With r²SCAN and r²SCAN+rVV10, we obtain for monoclinic TlSbP₂S₆ (P2₁, monoclinic) (remark: signs depend on the cell's orientation) a Pockels coefficient (r43) of -1.62 pm/V and a Pockels coefficient (r32) of -1.16 pm/V.
With DFT (r2SCAN), we obtain for Lu3AlO6 (Cmc21) (remark: signs depend on the cell's orientation) a Pockels coefficient (r33) of 1.14 pm/V, a Pockels coefficient (r23) of -0.92 pm/V, a Pockels coefficient (r51) of -0.80 pm/V, a Pockels coefficient (r13) of -0.30 pm/V and a Pockels coefficient (r42) of -0.23 pm/V.
Calculations on wurtzite-derived Mg₂SbN₃ with DFT (r2SCAN) (remark: signs depend on the cell's orientation) yield a Pockels coefficient (r33) of 1.96 pm/V, a Pockels coefficient (r23) of -0.37 pm/V, a Pockels coefficient (r42) of -0.32 pm/V, a Pockels coefficient (r51) of 0.20 pm/V and a Pockels coefficient (r13) of 0.20 pm/V.
Calculations on Na2ZnSiO4 (Pna21) with DFT (r2SCAN) (remark: signs depend on the cell's orientation) yield a Pockels coefficient (r42) of 1.23 pm/V, a Pockels coefficient (r23) of 0.68 pm/V, a Pockels coefficient (r51) of -0.66 pm/V, a Pockels coefficient (r13) of -0.53 pm/V and a Pockels coefficient (r33) of -0.03 pm/V.
With r²SCAN and r²SCAN+rVV10, we obtain for Mg3Si4O10(O2) (Cc) (remark: signs depend on the cell's orientation) a Pockels coefficient (r53) of 0.00 pm/V and a Pockels coefficient (r31) of 0.00 pm/V.
With DFT (r2SCAN), we obtain for monoclinic AgBO₂ (silver metaborate) (Cc, monoclinic) (remark: signs depend on the cell's orientation) a Pockels coefficient (r13) of 3.88 pm/V, a Pockels coefficient (r33) of 2.87 pm/V, a Pockels coefficient (r23) of -1.94 pm/V, a Pockels coefficient (r42) of -1.31 pm/V, a Pockels coefficient (r11) of 1.04 pm/V and a Pockels coefficient (r53) of 0.80 pm/V.
With r²SCAN and r²SCAN+rVV10, we obtain for rhombohedral ordered Mg₀.₂Cd₀.₈S (R3m, rhombohedral) (remark: signs depend on the cell's orientation) a Pockels coefficient (r33) of 2.48 pm/V, a Pockels coefficient (r22) of -2.23 pm/V, a Pockels coefficient (r13) of -1.53 pm/V and a Pockels coefficient (r51) of -1.52 pm/V.
Calculations on tetragonal Be₂SnSiP₄ (I4̄, tetragonal) with DFT (r2SCAN) (remark: signs depend on the cell's orientation) yield a Pockels coefficient (r63) of -1.23 pm/V, a Pockels coefficient (r41) of -0.93 pm/V, a Pockels coefficient (r51) of 0.22 pm/V and a Pockels coefficient (r13) of 0.12 pm/V.
With DFT (r2SCAN), we obtain for orthorhombic calcium titanium oxide Ca₃Ti₂O₇ (Imm2, orthorhombic) (remark: signs depend on the cell's orientation) a Pockels coefficient (r33) of -23.9 pm/V, a Pockels coefficient (r51) of -17.5 pm/V, a Pockels coefficient (r23) of -14.9 pm/V, a Pockels coefficient (r13) of -10.9 pm/V and a Pockels coefficient (r42) of -4.83 pm/V.
With r²SCAN and r²SCAN+rVV10, we obtain for rhombohedral CaLaPTe (R3m, rhombohedral) (remark: signs depend on the cell's orientation) a Pockels coefficient (r51) of -1.66 pm/V, a Pockels coefficient (r13) of -1.42 pm/V, a Pockels coefficient (r22) of 0.45 pm/V and a Pockels coefficient (r33) of -0.37 pm/V.
Calculations on triclinic FeSi₄P₄ (P1, triclinic) with DFT (r2SCAN) (remark: signs depend on the cell's orientation) yield a Pockels coefficient (r61) of 0.23 pm/V, a Pockels coefficient (r31) of 0.22 pm/V, a Pockels coefficient (r13) of 0.16 pm/V, a Pockels coefficient (r51) of 0.15 pm/V, a Pockels coefficient (r42) of 0.14 pm/V and a Pockels coefficient (r41) of 0.14 pm/V.
With DFT (r2SCAN), we obtain for cubic intermetallic MgTiRhAl (F4̄3m, cubic) (remark: signs depend on the cell's orientation) a Pockels coefficient (r41) of -0.69 pm/V.
Calculations on wurtz-stannite Ag₂CdGeS₄ with DFT (r2SCAN) (remark: signs depend on the cell's orientation) yield a Pockels coefficient (r33) of -4.29 pm/V, a Pockels coefficient (r23) of 2.24 pm/V, a Pockels coefficient (r42) of 1.66 pm/V, a Pockels coefficient (r51) of 1.22 pm/V and a Pockels coefficient (r13) of 0.94 pm/V.
Calculations on orthorhombic lanthanum magnesium tantalum nitride LaMg₂TaN₄ (Pmn2₁, orthorhombic) with DFT (r2SCAN) (remark: signs depend on the cell's orientation) yield a Pockels coefficient (r33) of 3.39 pm/V, a Pockels coefficient (r51) of -1.49 pm/V, a Pockels coefficient (r13) of -1.12 pm/V, a Pockels coefficient (r42) of -0.92 pm/V and a Pockels coefficient (r23) of -0.54 pm/V.
With DFT (r2SCAN), we obtain for monoclinic V₂O₅ (divanadium pentoxide) (Cc, monoclinic) (remark: signs depend on the cell's orientation) a Pockels coefficient (r33) of -16.2 pm/V, a Pockels coefficient (r11) of -14.8 pm/V, a Pockels coefficient (r42) of -7.05 pm/V, a Pockels coefficient (r62) of -6.32 pm/V, a Pockels coefficient (r51) of -5.68 pm/V and a Pockels coefficient (r31) of 3.32 pm/V.
Calculations on BaAu2SiSe3S (P1) with r²SCAN and r²SCAN+rVV10 (remark: signs depend on the cell's orientation) yield a Pockels coefficient (r21) of -6.86 pm/V, a Pockels coefficient (r31) of 5.90 pm/V, a Pockels coefficient (r62) of -1.58 pm/V, a Pockels coefficient (r53) of 1.15 pm/V, a Pockels coefficient (r12) of -0.68 pm/V and a Pockels coefficient (r22) of -0.64 pm/V.
With DFT (r2SCAN), we obtain for ZrO2 (Pca21) (remark: signs depend on the cell's orientation) a Pockels coefficient (r13) of 9.30 pm/V, a Pockels coefficient (r33) of -8.49 pm/V, a Pockels coefficient (r23) of 2.91 pm/V, a Pockels coefficient (r51) of 2.23 pm/V and a Pockels coefficient (r42) of 1.38 pm/V.
Calculations on tetragonal magnesium zinc tin selenide MgZnSnSe₄ (I4̄, tetragonal) with r²SCAN and r²SCAN+rVV10 (remark: signs depend on the cell's orientation) yield a Pockels coefficient (r41) of -5.00 pm/V, a Pockels coefficient (r63) of -4.39 pm/V, a Pockels coefficient (r51) of 1.11 pm/V and a Pockels coefficient (r13) of 1.04 pm/V.
Calculations on triclinic ZnIn₂Se₃S (P1, triclinic) with r²SCAN and r²SCAN+rVV10 (remark: signs depend on the cell's orientation) yield a Pockels coefficient (r33) of 0.12 pm/V, a Pockels coefficient (r23) of 0.11 pm/V, a Pockels coefficient (r21) of -0.06 pm/V, a Pockels coefficient (r43) of -0.06 pm/V, a Pockels coefficient (r22) of -0.04 pm/V and a Pockels coefficient (r62) of -0.03 pm/V.
Calculations on tetragonal silver bismuth fluoride Ag₅BiF₈ (I4̄m2, tetragonal) with DFT (r2SCAN) (remark: signs depend on the cell's orientation) yield a Pockels coefficient (r51) of 0.56 pm/V and a Pockels coefficient (r13) of -0.13 pm/V.
With DFT (r2SCAN), we obtain for hexagonal Ba₁₂Cl₅F₁₉ (P6̄2m, hexagonal) (remark: signs depend on the cell's orientation) a Pockels coefficient (r11) of 0.15 pm/V.
With r²SCAN and r²SCAN+rVV10, we obtain for CdZn2Te3 (Cc) (remark: signs depend on the cell's orientation) a Pockels coefficient (r13) of 2.44 pm/V, a Pockels coefficient (r51) of 2.42 pm/V, a Pockels coefficient (r53) of -0.06 pm/V and a Pockels coefficient (r31) of -0.03 pm/V.
Calculations on tetragonal ordered CdTe₀.₂S₀.₈ (I4̄m2, tetragonal) with r²SCAN and r²SCAN+rVV10 (remark: signs depend on the cell's orientation) yield a Pockels coefficient (r51) of 3.13 pm/V and a Pockels coefficient (r13) of 2.99 pm/V.
Calculations on tetragonal SrGeN₂ (I4̄2d, tetragonal) with DFT (r2SCAN) (remark: signs depend on the cell's orientation) yield a Pockels coefficient (r63) of -3.33 pm/V and a Pockels coefficient (r41) of -2.59 pm/V.
With DFT (r2SCAN), we obtain for In3PO4 (P63) (remark: signs depend on the cell's orientation) a Pockels coefficient (r51) of 5.91 pm/V, a Pockels coefficient (r33) of 4.44 pm/V, a Pockels coefficient (r13) of 1.20 pm/V and a Pockels coefficient (r41) of 0.56 pm/V.
Calculations on orthorhombic IOF₃ (iodine oxytrifluoride) (P2₁2₁2₁, orthorhombic) with r²SCAN and r²SCAN+rVV10 (remark: signs depend on the cell's orientation) yield a Pockels coefficient (r63) of -2.26 pm/V, a Pockels coefficient (r52) of -2.02 pm/V and a Pockels coefficient (r41) of -1.99 pm/V.
With r²SCAN and r²SCAN+rVV10, we obtain for tetragonal Sr₅OS₄ (I4, tetragonal) (remark: signs depend on the cell's orientation) a Pockels coefficient (r51) of 0.78 pm/V, a Pockels coefficient (r13) of 0.70 pm/V, a Pockels coefficient (r33) of -0.24 pm/V and a Pockels coefficient (r41) of -0.04 pm/V.
With DFT (r2SCAN), we obtain for triclinic BaAl₂SiS₆ (P1, triclinic) (remark: signs depend on the cell's orientation) a Pockels coefficient (r13) of 0.62 pm/V, a Pockels coefficient (r31) of 0.51 pm/V, a Pockels coefficient (r41) of 0.46 pm/V, a Pockels coefficient (r52) of 0.42 pm/V, a Pockels coefficient (r63) of 0.40 pm/V and a Pockels coefficient (r53) of 0.35 pm/V.
With DFT (r2SCAN), we obtain for Ca11Al14O32 (C2) (remark: signs depend on the cell's orientation) a Pockels coefficient (r12) of 0.49 pm/V, a Pockels coefficient (r61) of 0.48 pm/V, a Pockels coefficient (r22) of -0.46 pm/V, a Pockels coefficient (r63) of 0.25 pm/V, a Pockels coefficient (r52) of 0.21 pm/V and a Pockels coefficient (r41) of 0.17 pm/V.
Calculations on tetragonal CaCu₂GeS₄ (I4̄2m, tetragonal) with DFT (r2SCAN) (remark: signs depend on the cell's orientation) yield a Pockels coefficient (r41) of 3.45 pm/V and a Pockels coefficient (r63) of 1.44 pm/V.
With DFT (r2SCAN), we obtain for KVO2(SO4) (P212121) (remark: signs depend on the cell's orientation) a Pockels coefficient (r63) of -0.54 pm/V, a Pockels coefficient (r41) of -0.30 pm/V and a Pockels coefficient (r52) of -0.15 pm/V.
Calculations on Ag2GaAlS4 (I-4) with DFT (r2SCAN) (remark: signs depend on the cell's orientation) yield a Pockels coefficient (r41) of -2.39 pm/V, a Pockels coefficient (r63) of -2.35 pm/V, a Pockels coefficient (r51) of 0.52 pm/V and a Pockels coefficient (r13) of 0.50 pm/V.